Calculated properties

Compound; Symmetry; Method; Result
potassium metaphosphate; P2₁/c, no. 14; r²SCAN; "mean Bader basin volume V_Bader of K 20.3 Å^3; mean Bader basin volume V_Bader of P 3.0 Å^3; mean Bader basin volume V_Bader of O 18.2 Å^3"
InGaF4; C2/c; r2SCAN+rVV10; "hole effective mass along the b axis 1.8 m0; m_h at 20° to the (001) plane normal 1.9 m0; hole effective mass at 20 degrees from the crystallographic a direction 4.4 m0"
Cl₈Co₂KSc; C2/m, no. 12; HSE; size of the largest magnetic moment inside any cobalt atomic sphere 2.58 μ_B
Br₂Cs₇H₂Sb; Imm2, no. 44; r2SCAN+rVV10 shifted to the HSE06 gap; "theoretical offset of the absorption onset above the band gap 0.30 eV; direct-transition absorption onset at α = 10 × 10⁴ cm⁻¹ 2.05 eV; absorption coefficient at 589 nm from direct transitions 22 per μm; photovoltaic efficiency limit of a 0.5 μm film from direct optical transitions 22.7 %"
Al₅CrZr; P4/mmm, no. 123; r²SCAN; "interband part of Im ε(ω) at a photon energy of 0.5 eV 25; interband part of Im ε(ω) at a photon energy of 0.75 eV 26; interband part of Im ε(ω) at a photon energy of 1 eV 18; interband part of Im ε(ω) at a photon energy of 1.25 eV 17; interband part of Im ε(ω) at a photon energy of 1.5 eV 15; interband part of Im ε(ω) at a photon energy of 2 eV 16"
K2TiSi6O15; P21; r²SCAN; "K 3p PDOS per atom integrated over occupied states 6.0; centre of gravity of the occupied K 3p states with respect to the top of the valence band -11.19 eV; Ti 3d PDOS per atom integrated over occupied states 1.9; centre of gravity of the occupied Ti 3d states with respect to the top of the valence band -3.08 eV; Si 3p PDOS per atom integrated over occupied states 0.9; centre of gravity of the occupied Si 3p states with respect to the top of the valence band -4.74 eV"
Pd₅Se; C2/m, no. 12; r²SCAN; C46 14.6 GPa
RaSrGdBiO6; C2/c; r²SCAN; net magnetization 0.00 Bohr magnetons per atom